Calculated properties

rhombohedral YNiCuAl (R3m, rhombohedral) / r²SCAN / Cu-site Vzz 7.25 ×10²¹ V/m² / EFG asymmetry (Cu) 0.00 / absolute value of eQV_zz/h at the copper nucleus 38.6 MHz / maximum copper nuclear quadrupole resonance (NQR) frequency 19.3 MHz / Al-site Vzz 3.95 ×10²¹ V/m² / EFG asymmetry (Al) 0.00
orthorhombic Mg14CoMnO16 (Pmmm, orthorhombic) / HSE / largest absolute integrated magnetization in any Mn atomic sphere 4.14 μB / largest absolute integrated magnetization in any Co atomic sphere 2.58 μB